Computed values

According to DFT (r2SCAN), orthorhombic InS [Pnnm] (-2.25% biaxial strain in the (001) plane) (remark: doubtful: it includes the strain energy of another functional's geometry) has a strain energy per atom of 18.95 meV per atom.
At the PET-OMAD-S (machine-learned potential) level, HfTi3 [P4/mmm] (strained +2.25% in shear between [110] and [001]) shows a strain energy per atom of 1.260 meV per atom and a shear component of the stress tensor of 1.020 GPa.
According to MACE-MPA-0 (machine-learned potential), stannite Cu2MnSnS4 [I-42m] (+1.5% uniaxial strain along [100]) has a strain energy per atom of 0.461 meV per atom and an applied uniaxial stress (σ > 0 for tension) of 0.489 GPa.
According to DFT (r2SCAN), In5AlAs6 [Cm] (uniaxially strained by -1.5% along [100]) has a strain energy per atom of 1.760 meV per atom and an applied uniaxial stress (σ > 0 for tension) of -1.370 GPa.
At the DFT (PBEsol) level, GaAlN2 [P3m1] (+0.5% (0001) biaxial strain) shows a strain energy per atom of 0.703 meV per atom and an average in-plane stress (tensile positive) of 2.191 GPa.
At the DFT (r2SCAN) level, HfTi3O8 [P2] (+2% (001) biaxial strain) (remark: doubtful) shows a strain energy per atom of 8.770 meV per atom.
According to DFT (PBE), SnGeO4 [Cmmm] (uniaxially strained by -1.5% along [001]) has a strain energy per atom of 2.306 meV per atom and an applied uniaxial stress (σ > 0 for tension) of -4.361 GPa.
At the DFT (PBE) level, GeSi3 [P3m1] (-1% (10-10) biaxial strain) shows a strain energy per atom of 2.600 meV per atom and an average in-plane stress (tensile positive) of -1.988 GPa.